{"compound": "a free-standing (111) film of 5 cation layers cut from monoclinic (P21/c) Hf0.5Zr0.5O2", "system": "Hf and Zr in alternate planes, with 1 H2O taken up on each face per 49 Å² cell", "method": "r2SCAN+rVV10", "remark": "this method missed its lab check", "surface energy σ (mean of both faces, relative to the crystal and free H2O at 0 K) [J m-2]": 1.05, "[E(slab + n H2O) − E(bare slab) − n E(H2O)]/n [eV]": -1.807}
{"compound": "a free-standing (001) film of 6 cation layers cut from anatase (I41/amd) TiO2", "system": "2×2 cell, with 1 × (O replaced by 2 Cl) on each face per 57 Å² cell", "method": "r2SCAN+rVV10", "remark": "not checked against measurements", "surface energy σ (mean of both faces, relative to the crystal and free HCl and H2O at 0 K) [J m-2]": 0.83, "reaction energy relative to the bare film per O replaced by 2 Cl, consuming HCl and releasing H2O (negative if favorable) [eV]": -1.876, "magnitude of the vacuum potential step across the slab [eV]": 0.00, "ionisation energy minus that of the adsorbate-free film (taken from the bulk valence band edge, mean of both sides) [eV]": 1.33}